{"formula": "BiO6TeY", "sg": "P-31c", "xc": "r²SCAN", "mean atomic volume [Å^3/atom]": 14.3}
{"formula": "Ni2PdZn3", "sg": "P4/mmm", "xc": "r²SCAN", "mean atomic volume [Å^3/atom]": 12.4}
{"formula": "Ag2InS4Sn", "sg": "Pmn21", "xc": "r2SCAN+rVV10", "mean atomic volume [Å^3/atom]": 24.6}
{"formula": "InSnZr4", "sg": "P4/mcc", "xc": "r²SCAN", "mean atomic volume [Å^3/atom]": 23.0}
{"formula": "Ca2Pd3PtSb4", "sg": "P-4m2", "xc": "r²SCAN", "mean atomic volume [Å^3/atom]": 22.6}
{"formula": "SrLaTiO4", "sg": "Aem2", "xc": "r2SCAN+U", "mean atomic volume [Å^3/atom]": 14.0}
{"formula": "GdBiV2O8", "sg": "I-4m2", "xc": "r²SCAN", "mean atomic volume [Å^3/atom]": 14.0}
{"formula": "CeO8UY2", "sg": "Pmmm", "xc": "r²SCAN", "mean atomic volume [Å^3/atom]": 12.7}
{"formula": "AgF6NaTc", "sg": "P-31c", "xc": "r²SCAN", "mean atomic volume [Å^3/atom]": 14.8}
{"formula": "CaCu4Ga2Zn", "sg": "R-3m", "xc": "r²SCAN", "mean atomic volume [Å^3/atom]": 15.8}
{"formula": "La2YZnO", "sg": "P4/mmm", "xc": "r²SCAN", "mean atomic volume [Å^3/atom]": 23.9}
{"formula": "AmB2Pt6", "sg": "P6/mmm", "xc": "r²SCAN", "mean atomic volume [Å^3/atom]": 16.6}